Computed values

| Crystal | System | Functional | Remark | Binding energy of occupied level 7 (counted from the highest, with levels of like energy grouped) [eV] | Binding energy of occupied level 8 (counted from the highest, with levels of like energy grouped) [eV] | Binding energy of occupied level 9 (counted from the highest, with levels of like energy grouped) [eV] | Binding energy of occupied level 10 (counted from the highest, with levels of like energy grouped) [eV] | Binding energy of occupied level 11 (counted from the highest, with levels of like energy grouped) [eV] | Binding energy of occupied level 12 (counted from the highest, with levels of like energy grouped) [eV] |
|---|---|---|---|---|---|---|---|---|---|
| gaseous SnH(OH)2 | name: hydridodihydroxotin | G0W0@ωB97X-D3(BJ)//ωB97X-D3(BJ) | not checked against measurements | 12.4 | 12.9 | 14.1 | 14.6 | 16.3 | 17.5 |